Calculated properties

## pristine Rh(111) slab, band of the wag of NH2 bonded to two Rh (2 modes per cell) at the reacting site after the step N2H4 → NH2* + NH2* (N2H4 dissociates at its N-N bond), computational cell 1.0 nm² in area
PBEsol results
remark: not checked against measurements; the product may have lower forms
IR band intensity per simulation cell (electric field along the surface normal): 0.0 km/mol

## near-interface Si vacancy, SiO2 on relaxed (001) Si0.75Ge0.25, 1.2 Å into the Si0.75Ge0.25 from interface 1, at a site bonded to 1 Ge + 1 O + 2 Si
r2SCAN results
remark: one site in one model; includes a wider rearrangement of the stack; the carrier is trapped on other atoms nearby; its rebonding leaves an atom further out short of a bond; the same calculation in HSE06 missed its lab check
U_eff = E(q+1) + E(q−1) − 2E(q) at q = +1: 1.37 eV